Simulation summary

hydroxylated (101) face of α-cristobalite SiO2 with 4.9 OH nm⁻² present as single silanols, band of the O-H stretch of OH bonded to Hf (the highest in wavenumber of 3 such; one mode per cell) at the reacting site before the step Hf-O-H* + SiH(NMe2)3 → Hf-O-SiH(NMe2)2* + HNMe2 (earlier: HfCl4 binds at O-H and loses Cl as HCl, then H2O replaces the grafted group's Cl with OH, releasing HCl (three times)), cell area 1.6 nm² / PBEsol / mean internuclear distance r of the bonds taking part in the stretch: 0.964 angstrom
β-Si3N4(0001) with NH2 and NH coverages of 6.0 and 6.0 nm⁻², band of the Si-N stretch of NH2 bonded to Si (mixed with the motion of the slab's own bonds; 2 modes per cell) at the reacting site after the step N-H* + RuCp2 → N-Ru(C5H5)* + CpH, cell area 1.5 nm² / HSE06-D3(BJ) (remark: the product may have lower forms) / mean internuclear distance r of the bonds taking part in the stretch: 1.709 angstrom